Calculations on Hf-site Tc in monoclinic HfO2 (charge +2, spin 1/2, about C1 symmetry, nucleus: Hf with 7 O at 2.04 to 2.25 Å, 3.42 Å from the atom with the most spin) with hybrid DFT (HSE06) yield a Voronoi atomic spin population ρ of 0.005 electrons, a site-projected net spin of p character (PAW sphere) of 0.001 electrons and a d-projected spin magnetization within the atom's PAW sphere of 0.003 electrons.